Sc6MnNi in Imm2 by DFT (r2SCAN) => formation energy -0.12 eV per atom
KFeS2 in C2/c by DFT (r2SCAN) => mass density 2.64 g/cm^3, cohesive energy 3.90 eV per atom; vs experiment: density = 2.563 g/cm³
rhombohedral Rh(NO$_{2}$)$_{3}$ in R-3 by r²SCANh => formation energy -0.34 eV per atom
triclinic ZnGe$_{2}$(NH$_{3}$)$_{2}$(CH$_{3}$)$_{2}$SeS$_{3}$ in P1 by GW (G₀W₀@r²SCAN) => calculated band gap E$_{g}$ 5.02 eV
Fe3WO6 in R-3 by r²SCAN+U (remark: with a gain too small to trust) => twist rate of the spin spiral 322 ° per nm, spin-spiral wavelength λ 11 Å
triclinic CuMoTe$_{2}$S$_{6}$ in P-1 by r²SCAN+rVV10 => net spin moment 0.00 μB/atom
monoclinic Nb$_{3}$C in C2/m by DFT (r2SCAN) => mean atomic volume 15.1 Å³/atom
orthorhombic Sr$_{3}$Co$_{2}$O$_{5}$Br$_{2}$ in Ccce by r²SCAN+U+rVV10 => formation energy -2.20 eV per atom
beta-manganese dioxide (110) in P4$_{2}$/mnm by r²SCAN+U => γ$_{surf}$ 1.23 J m⁻²
rhombohedral K$_{2}$Li$_{2}$Ti$_{3}$Te$_{6}$ in R-3m by DFT (r2SCAN) => formation energy -0.99 eV per atom
monoclinic Ti$_{4}$O$_{3}$N$_{2}$ in C2/m by DFT (r2SCAN) => mean atomic volume 10.1 Å³/atom
rhombohedral CaVO$_{2}$ in R-3m by r²SCAN+U => highest magnetic moment on any atom 2.20 μB, saturation magnetic polarisation J$_{s}$ 0.00 T, magnetic energy difference ΔE = E$_{other}$ − E$_{FM}$ (lowest-energy other order) -129 meV per magnetic atom
monoclinic Ni$_{2}$Ga$_{2}$O$_{5}$ in C2/m by r²SCAN+U => calculated E$_{g}$^dir 2.30 eV
CoF3 in Cmmm by derived from the RPA on the spins' coupling (on r²SCAN+U's orbitals) => RPA stabilisation of the most favourable antiparallel state with respect to the ferromagnet 170 meV per magnetic atom
hexagonal NaCdAs in P6$_{3}$mc by DFT (r2SCAN) => modulus of rigidity (G) 26 GPa, modulus of elasticity in tension 67 GPa
orthorhombic CoPd$_{5}$Sb$_{3}$ in Amm2, double counting: fixed, bands: r2scan, kelvin: 600 by r²SCAN+DMFT at 600 K with a fixed double counting => magnetic-ion PDOS normalized to the total DOS at the poorer DMFT gap edge (0 when the gap is absent or determined by a wide band) 0.00 %
orthorhombic Y$_{3}$B$_{2}$ in Pmmm by DFT (r2SCAN) => highest magnetic moment on any atom 0.14 μB, saturation magnetic polarisation J$_{s}$ 0.00 T, spin polarization ratio at the Fermi energy (absolute value) 1 %, magnetic energy difference ΔE = E$_{other}$ − E$_{FM}$ (lowest-energy other order) 5 meV per magnetic atom
orthorhombic CrFeB$_{2}$ in Pmc2$_{1}$ by DFT-PBEsol => mean atomic volume 8.0 Å³/atom
orthorhombic Co$_{6}$B in Cmcm by DFT (r2SCAN) => decomposition energy (negative if stable) 23 meV atom⁻¹, cohesive energy 4.99 eV per atom, density of states at the Fermi level 0.79 per eV per atom
cubic trinickel silicide in Pm-3m by DFT (r2SCAN) => mean atomic volume 10.4 Å³/atom
cubic HfPtAl in F-43m by DFT (r2SCAN) => mean atomic volume 19.8 Å³/atom
triclinic Ni$_{2}$InGaO$_{5}$ in P1 by r²SCAN+U => mass density 6.45 g/cm^3
rhombohedral Al$_{6}$B in R-3m by DFT (r2SCAN) => mass density 2.81 g/cm^3, decomposition energy (negative if stable) 32 meV atom⁻¹, cohesive energy 3.95 eV per atom, density of states at the Fermi level 0.30 per eV per atom
tetragonal Zn$_{3}$AlAs$_{3}$ in P-4m2 by r²SCAN+rVV10 => mass density 5.11 g/cm^3, decomposition energy (negative if stable) 16 meV atom⁻¹, cohesive energy 2.87 eV per atom
W19MoSi4 in P4/mmm by DFT (r2SCAN) => mean atomic volume 15.3 Å³/atom
monoclinic Co$_{3}$Si$_{5}$ (010) in C2/m, no spin by DFT (r2SCAN) => workfunction 5.01 eV
tetragonal Sr$_{2}$Mn$_{2}$OSe$_{2}$F$_{2}$ (107) in I4/mmm by DFT (r2SCAN) => γ$_{surf}$ 0.74 J m⁻²
rhombohedral Sc$_{2}$MgGeP$_{4}$ in R-3m by r²SCAN+rVV10 => net spin moment 0.00 μB/atom
tetragonal Co$_{4}$Rh in I4/m by DFT (r2SCAN) => formation energy 0.01 eV per atom
trigonal ZrNb$_{3}$Mn$_{6}$Fe$_{2}$ in P3m1 by DFT (r2SCAN) => mean atomic volume 14.2 Å³/atom
hexagonal WBeB in P6$_{3}$/mmc by r²SCAN, at 300 K with vibrations => vibrationally corrected r²SCAN volume at 300 K 9.33 Å³/atom
triclinic Al$_{2}$GeSiTe$_{6}$ in P-1 by r²SCAN+rVV10 => mass density 5.23 g/cm^3, decomposition energy (negative if stable) -3 meV atom⁻¹, cohesive energy 3.45 eV per atom